Formula; System; Method; Remark; cut-off frequency below which phonon modes account for 50% of the lattice heat conduction [THz]; Mean free path below which phonons carry 50% of the heat [nm]
α-Al2O3; bismuth incorporated on the aluminum sublattice, uncharged defects at 1E20/cm3, 300 K, relaxation-time approx.; HSE06 (partly with r²SCAN force constants) + T-matrix and Boltzmann transport; "the same calculation in r2SCAN missed its lab check; may not be converged in the phonon mesh"; 5.4; 26